Crystal; Case; Theory; Remark; Result
non-crystalline Ga-Zn oxide of metal composition Ga:Zn = 5:1; "O vacancy with one H 2.3 Å away (charge 0; as H on metal; the missing O was bonded to 3 Ga; the metals nearest to the vacant site are Ga at 1.8 Å, Ga at 2.0 Å, Ga at 2.2 Å, Ga at 3.1 Å and Zn at 3.4 Å)"; HSE06; "not checked against measurements; a learned potential made the glass"; energy of charge state q minus the mean energy of states q−1 and q+1 (q is never stable when positive) 1.09 eV
amorphous InGaZnO4 with a low mass density of 5.53 g cm⁻³; "interstitial H (charge 0; as H on metal; nearest metals Zn at 1.8 Å, Zn at 1.8 Å, Zn at 2.8 Å, Ga at 3.1 Å and Ga at 3.1 Å)"; HSE06; "not checked against measurements; a learned potential made the glass; the structure isn't a minimum in HSE06"; −U/2 with U = E(q+1) + E(q−1) − 2E(q), positive if this form is never stable, counting only the hydride at -1 2.07 eV